Calculated properties

Q: What does PET-OMAD-S+D3(BJ) (machine-learned potential) give for the neutral S self-interstitial (Sᵢ) in Sb₂STe₂ [Cm] (30-atom supercell, elemental reference states)?
A: The formation enthalpy is 1.20 eV.

Q: What does HSE06+D3(BJ) give for a neutral Te antisite on the Se site (TeSe) (next to 2 Hf and 1 Ta) in HfTaSe₂Te₂ [P1̄] (24-atom supercell, elemental reference states) (remark: doubtful: it includes the strain energy of another functional's geometry)?
A: The formation enthalpy is 0.69 eV.

Q: What does rSCAN give for a neutral vacant Pt site (VPt) (next to 2 Al and 10 Pt) in Pt₇Al [Fm3̄m] (Al-rich environment, 32 atoms per supercell) (remark: doubtful: it includes the strain energy of another functional's geometry)?
A: The formation enthalpy is 0.52 eV.

Task: estimate the r2SCAN result for a neutral vacant Zn site (VZn) (5-fold site) in La₂Pt₄Zn₃Al [P4̄m2] (30-atom supercell, elemental reference states).
Answer: formation enthalpy 1.14 eV